Calculated properties

When a substrate-free Hf0.5Zr0.5O2 film 6 cation layers thick, cut parallel to the (001) plane of the antipolar Pbca crystal (indexed on a 10.0 × 5.2 × 5.1 Å cell, Hf and Zr in alternate planes, bare, doped with 2 N for O and 1 O vacancy per 53 Å² cell, dopants in the second cation layer) is calculated with one-shot HSE06 on r2SCAN+rVV10 orbitals and geometries (remark: the same calculation in r2SCAN+rVV10 missed its lab check; includes a lasting rearrangement of the host; includes a move of the O vacancy to the surface; the doped film is only metastable with the dopants in the middle; includes a lasting rearrangement of the host with the dopants in the middle; includes a rearrangement of a face with the dopants in the middle), the segregation energy (mid-slab reference, negative values favourable) is -0.309 eV per N.
We ran RPBE//rev-vdW-DF2 on the reaction Al(CH3)3* → Al(CH3)2* + CH3* on Al-terminated RuAl(100) precovered with 3.1 (Cp) per nm² (1.61 nm² cell) (remark: this method puts whole depositions too far uphill; an adsorbed state may be short-lived) and found that its reaction energy at infinite separation of the adsorbed species is 0.65 eV.
When ZrCpCl3* + AlI2* → ZrCpCl2* + AlClI2* over the Al-terminated D0₂₃-ZrAl3(110) slab is calculated with RPBE//rev-vdW-DF2 (remark: this method puts whole depositions too far uphill), the reaction energy at infinite separation of the adsorbed species is -0.48 eV.
We ran LDA on r2SCAN+rVV10 geometries on a shorted capacitor of polar (Pca21) Hf0.5Zr0.5O2 (001) between Ti-ended TiN(111) electrodes (8 cation planes thick, ordered alloy, rock-salt TiN strained to fit the film, abrupt single-domain model, polarization counted from cubic fluorite, with Ta in place of all the outermost cations and 1/2 O added for each outermost cation at its top interface, at the top electrode) (remark: the same calculation in r2SCAN+rVV10 missed its lab check; includes any change in the interface's bonding) and found that its switching-induced shift of the electron injection barrier (P away from minus toward the electrode) is 0.16 eV.
We ran hybrid DFT (HSE06) on the silicon-zinc pair (Si_Ga–Zn_Ga) in monoclinic Ga2O3 (charge +1, spin 1/2, on the Ga site with 4 O at a mean 1.84 Å and the Ga site with 4 O at a mean 1.84 Å, about C1 symmetry, nucleus: Ga with 6 O at 1.93 to 2.07 Å, 2.03 Å from the atom with the most spin) and found that its e²qQ/h for ⁶⁹Ga is 11.6 MHz, its asymmetry parameter η is 0.86, its Voronoi spin population of the atom is -0.006 electrons, its atomic s spin population ρ_s (PAW sphere) is -0.003 electrons and its p-orbital spin population in the atom's PAW sphere is -0.005 electrons.
When a single W adatom at a close-packed step of Au(100) is calculated with r2SCAN+rVV10 (remark: the adatom is metastable, as it's lower once it enters or rearranges the surface), the distance to the nearest Au atom at the step's foot is 2.64 Å, the Bader charge at the step's foot is 0.93 e and the absolute Hirshfeld spin moment at the foot of the step is 2.76 μ_B.
We ran DFT (PBEsol) on W on Nb's site in Nb in Im-3m (remark: this method makes the host too soft in shear; a doubtful electronic state; this method missed its lab check) and found that its slope of the defect formation energy versus biaxial strain in the (110) plane (tensile positive) is 12 meV/% and its dE_f/dε (uniaxial stress ∥ [100], tensile ε > 0) is 8 meV/%.
We ran DD-r2SCAN on substitutional carbon on the oxygen site (C_O) in HfO2 in Pca21 (on the O site with 4 Hf neighbours at a mean 2.18 Å, net spin 0 μB at charge +4 and 1 μB at charge +3, in a metastable form at charge +4) (remark: it has rearranged away from the named sites) and found that its total mass-weighted distortion ΔQ (+4/+3) is 3.54 amu^½ Å and its largest atomic displacement between the +4 and +3 charge states is 0.21 Å.
When an O atom (bonded to 2 In and 1 Ga; 3.86 Å from the defect) at interstitial H (charge -1; as a hydroxyl; nearest metals Ga at 2.3 Å, Ga at 2.6 Å, In at 2.6 Å, Ga at 2.6 Å and In at 2.7 Å) in amorphous In-Ga mixed oxide with a molar In-to-Ga ratio of 1:1 is calculated with HSE06 on r2SCAN geometries (remark: such values missed their lab check; a learned potential made the glass; metals trap two of the electrons, and in HSE06 such forms are almost never as stable as charge +1; includes a lasting rearrangement of the glass), the C_Q(¹⁷O) is 5.48 MHz.
We ran transition-state theory on CCSD(T)//PBE0-D3(BJ) on the gas-phase reaction TaMe5 + HF → TaMe4F + CH4 (remark: not checked against measurements; the reactants first form a complex; the barrier from the reactants' complex may be much higher) and found that its log10(k′/s⁻¹), with k′ the pseudo-first-order rate constant at 100 Pa co-reactant and 200 °C is 2.6, its log10(k′/s⁻¹), with k′ the pseudo-first-order rate constant at 100 Pa co-reactant and 300 °C is 2.6 and its log10(k′/s⁻¹), with k′ the pseudo-first-order rate constant at 100 Pa co-reactant and 400 °C is 2.5.
When Si(OSiH3)2F–OSiH3 + H3O⁺(aq) (Si–O acid hydrolysis, SiO2 cluster model) (3 further explicit waters, etchant at 1 mol/L, associative path) is calculated with PBE0-D3(BJ)/SMD//B3LYP-D4 (remark: this method missed its lab check; in ωB97M-V/SMD it lies below a neighboring minimum, so is no barrier from that side; probably too high, as the hydronium must stay beside the bond), the free energy of the third transition state (Si-O bond breaking) with respect to the isolated reactants at 25 °C is 80.9 kJ/mol.
When a Zn atom (bonded to 2 O of the surface) of the adsorbed product of the step O-ZnCl* + H → O-Zn* + HCl (earlier: ZnCl2 binds at O-H and loses Cl as HCl) on SiO2(101) (α-cristobalite, single SiOH: 4.9 nm⁻²) (coverage 0.61 per nm²) is calculated with PBEsol ΔSCF on r2SCAN+rVV10 geometries (remark: not checked against measurements; the product may have lower forms; about the mean of a spin-split line), the E_B(Zn 2p3/2) − E_B(Zn 2p3/2 of Zn bonded to 2 Cl in gas-phase ZnCl2) is -2.22 eV.
When polar o-Hf0.5Zr0.5O2 co-doped on the cation sublattice with Sr (6.25%) and Ta (12.5%) (stress-free, one quasi-random Hf13Zr13Ta4Sr2O64 cell, lowest unconstrained path found for polarization reversal in 32 formula units) is calculated with r2SCAN+rVV10, the transition-state volume per cation is 34.23 Å^3 and the calculated band gap (at the transition state) is 4.03 eV.
We ran HSE06-D3(BJ)//r2SCAN+rVV10 on the etch step (*Si)2SiBr2 + Br2(g) → (*Si)SiBr3 + *SiBr (Br2 breaking the Si-Si back bond; once the site has reacted with 1 HBr) on H/Si(100)-(2×1) with H-Si-Si-H dimers (1.18 nm² cell) (remark: not checked against measurements) and found that its E_ads = E(surface + reactant) − E(surface) − E(reactant) is -0.46 eV, its reaction energy from separated reactants to product is -1.13 eV and its product energy relative to the separated reactants at the best site found is -1.47 eV.
We ran transition-state theory with Eckart tunneling on ωB97M-V//ωB97X-D3(BJ) on the exchange reaction MoBr4(g) + SiCl4(g) → MoBr3Cl(g) + SiBrCl3(g) (remark: not checked against measurements; a lower saddle may exist) and found that its high-pressure-limit log₁₀(reaction efficiency per collision) at 100 °C is -20.9, its high-pressure-limit log₁₀(reaction efficiency per collision) at 200 °C is -17.5, its high-pressure-limit log₁₀(reaction efficiency per collision) at 300 °C is -15.4 and its high-pressure-limit log₁₀(reaction efficiency per collision) at 400 °C is -13.8.
When the gas-phase dissociative electron attachment e⁻ + W(O)Et4 → WEt4⁻ (rearranged) + O is calculated with B2GP-PLYP-D3(BJ)//ωB97X-D3(BJ) (remark: not checked against measurements), the thermodynamic energy threshold E_thr at 0 K is 6.69 eV.
When an As vacancy near the interface of Al0.25Ga0.75As strained in-plane to the GaAs(001) lattice (7.8 Å into the Al0.25Ga0.75As from interface 2, at a site bonded to 1 Al + 3 Ga) is calculated with DFT (r2SCAN) (remark: one site in one model; a metastable level in HSE06; the same calculation in HSE06 missed its lab check), the +1/0 trap level above the GaAs valence band edge is 0.40 eV and the 0/-1 trap level above the GaAs valence band edge is 0.40 eV.
We ran harmonic transition-state theory on r2SCAN+rVV10//rev-vdW-DF2 on dissociation of adsorbed Mo(N(CH3)2)4(NH3) into adsorbed Mo(N(CH3)2)4(NH2) and adsorbed H on Mo/N-terminated β-Mo2N(001) (remark: the same calculation in rev-vdW-DF2 missed its lab check on barriers; may include the slab's own magnetism; the barrier may be far too high, as the path may not begin at the reactant's lowest pose; only an estimate, as no saddle converged) and found that its log10(k_1/s⁻¹), forward step, T = 200 °C is 9.4, its log10(k_1/s⁻¹), forward step, T = 300 °C is 10.0, its log10(k_1/s⁻¹), forward step, T = 400 °C is 10.4 and its log₁₀(k_−1/s⁻¹), reverse step, per site with θ = 1 for each reacting adsorbate, T = 300 °C is -3.2.
We ran DFT (r2SCAN) on iron diffusion via vacancies in CoSi2 in Fm-3m (on Co's site, paired with a vacancy of Co) and found that its net atomic charge of Fe from Bader analysis, lowest-energy state is -0.91 e, its Fe magnetic moment in the lowest-energy configuration is 0 μ_B, its ground-state relaxation volume is -2.9 Å^3 and its shortest Fe-Si distance in the lowest-energy state is 2.26 Å.
When a short-circuited metal-insulator-metal stack (metal: Pt(111), insulator: wurtzite Al0.67Sc0.33N(0001)) (8 cation planes thick, ordered alloy with zigzag chains of the rarer cation, fcc Pt strained to fit the film, single domain, with 1/3 F added for each outermost cation at its top interface, polarized toward the top interface, planes counted from the interface that the polarization points away from) is calculated with r2SCAN+rVV10 (remark: not checked against measurements), the DOS at the Fermi level in cation layer 7 is 0.0015 per eV per cation and the DOS at the Fermi level in cation layer 8 is 0.032 per eV per cation.
We ran HSE06 on r2SCAN geometries on an O atom (bonded to 3 In and 1 Zn; 3.59 Å from the defect) at an O vacancy (charge +2; the missing O was bonded to 1 Ga and 3 Zn; nearest metals Zn at 2.4 Å, Zn at 2.5 Å, Zn at 2.6 Å, Ga at 2.7 Å and In at 3.1 Å) in amorphous In-Ga-Zn-O (In:Ga:Zn = 3:2:1) (remark: such values missed their lab check; a learned potential made the glass) and found that its C_Q(¹⁷O) is 2.46 MHz.
We ran CCSD(T)//ωB97X-D3(BJ) on the gas-phase oxidative addition Ir(Me-amd)(CO) + H2 → IrH2(Me-amd)(CO) (Me-amd: N,N'-dimethylacetamidinate) (remark: the same calculation in ωB97M-V missed its lab check on activation energies; a lower saddle may exist; its basis overbinds saddles with such heavy atoms, so the barrier is probably too low) and found that its enthalpy of the singlet transition state for step 2 of 2 relative to the separated reactants at 298 K is -127.3 kJ/mol.
We ran DFT (r2SCAN) on Cu_i migration in TaN in P-62m (remark: not checked against measurements; may not be converged with the cell's size) and found that its highest saddle-point energy along the Cu diffusion path relative to bulk Cu is 9.25 eV.
When a surface O atom (bonded to N of the adsorbate; 2.7 Å above the adsorbate-free surface's top heavy atom) beside reacted NF3 (split into NO (with O from the slab, on La and O) and 3 × F (on La)) on bare hexagonal La2O3(0001) (coverage 0.83 per nm²) is calculated with r2SCAN ΔSCF on r2SCAN+rVV10 geometries (remark: its lab check passed, but had no case like this; the substrate's O line converged slowly; other products may be lower; a little less sure, as it converged slowly), the O 1s relative binding energy (substrate line set to zero) is 4.25 eV and the final-state (screening) contribution to the O 1s binding energy shift from the substrate line is 0.75 eV.
When SiH3SiH2SiH2 on Ni/Si-terminated NiSi(111) with 1.9 dmap nm⁻² preadsorbed (1.54 nm² cell, dmap: 1-dimethylamino-2-propoxide) is calculated with rev-vdW-DF2 (remark: this method missed its lab check on clean surfaces; the layer has a lower arrangement that the search missed; the clean surface's cell may differ in width), the change in E_ads with respect to the pristine surface (positive = less strongly bound) is 0.04 eV.
We ran DFT (r2SCAN) on an In atom (bonded to 5 O; 3.45 Å from the defect) at interstitial H (charge -1; as a hydroxyl; nearest metals Zn at 2.5 Å, Zn at 2.6 Å, Ga at 2.7 Å, In at 2.7 Å and In at 2.8 Å) in amorphous In-Ga-Zn-O (In:Ga:Zn = 5:1:6) (remark: not checked against measurements; a learned potential made the glass; it may ionize in a larger cell; metals trap two of the electrons, and in HSE06 such forms are almost never as stable as charge +1; includes a lasting rearrangement of the glass; without the cell's charged background, about 0.2 eV higher per unit of positive charge; with the core hole its sign may differ) and found that its initial-state In 1s core-level binding energy shift relative to the In average in the defect-free film is 0.08 eV and its defect-induced initial-state shift in the In 1s binding energy of the same atom is 0.13 eV.
We ran rev-vdW-DF2//r2SCAN+rVV10 on the ligand transfer F* + AlCl(CH3)2 → Cl* + AlF(CH3)2, which hands Cl to a top Al atom (originally bonded to 6 F; already with 1 Cl in place of as many F) on 6-fold site of α-AlF3(01-12) (1.92 nm² cell) (remark: not checked against measurements) and found that its E_ads of the reactant prior to reaction (more negative = stronger binding) is -1.92 eV.
When an individual S atom on a defect-free, free-standing trigonal prismatic (1H) MoS2 monolayer is calculated with rev-vdW-DF2 on r2SCAN+rVV10 geometries (remark: r2SCAN+rVV10 missed the one such barrier measured; bonds of the sheet break open; the guest pulls one of the sheet's atoms from its place; the atom probably desorbs more easily than it passes; changing places with one of the sheet's atoms may be far easier; partly strain, at r2SCAN+rVV10's lattice constant), the energy barrier for passing through the sheet from the landing site is 5.29 eV.
We ran DD-PBE0 + transition-state theory with r2SCAN prefactors on interstitial H in amorphous In-La oxide (In:La = 5:1) (mean over sites) (remark: a learned potential made the glass; not checked against measurements) and found that its base-10 logarithm of the transition-state-theory rate (per second) of the lowest-barrier proton migration step to another O, q = +1, 100 °C is 4.9, its base-10 logarithm of the transition-state-theory rate (per second) of the lowest-barrier proton migration step to another O, q = +1, 250 °C is 7.2 and its base-10 logarithm of the transition-state-theory rate (per second) of the lowest-barrier proton migration step to another O, q = +1, 400 °C is 8.5.
We ran hybrid DFT (HSE06) on La on Al's site next to Mg on Al's site in α-Al2O3 in R-3c (charge 0, spin 1/2, about C1 symmetry, nucleus: O with 3 Al at 1.86 to 1.97 Å, 1 O at 2.12 Å and 1 Mg at 2.27 Å, with the most spin) and found that its ¹⁷O A-tensor eigenvalue of smallest magnitude is 16.7 MHz, its ¹⁷O A-tensor eigenvalue of intermediate magnitude is 17.1 MHz, its ¹⁷O A-tensor eigenvalue of largest magnitude is -223 MHz and its A_iso^core(¹⁷O) is 67.4 MHz.
We ran r2SCAN ΔSCF on r2SCAN+rVV10 geometries on a C atom (bonded to O and 2 C; one of 3 alike) of intact adsorbed Ru(acac)3 on adsorbate-free Ru (0001) facet (coverage 0.63 per nm²) (remark: not checked against measurements; partly dissociated, with a bond stretched by over 18%) and found that its XPS chemical shift of C 1s vs. C bonded to 4 H in CH4(g) (adsorbate-free surface work function added) is 0.20 eV, its carbon 1s chemical shift (initial-state part, relative to carbon bonded to 4 H in CH4 vapour, after adding the work function of the surface without adsorbates) is 4.46 eV and its final-state (FS) term of the C 1s CLS (ref. C bound to 4 H in CH4 gas, adsorbate-free surface WF added) is -4.26 eV.
We ran DFT (r2SCAN) on the bound H–vacancy pair, with the vacancy on the Co site, in CoSi in P213 (H next to 2 Co and 1 Si) (remark: rough, from a coarse k-mesh) and found that its relaxation volume is -0.5 Å^3.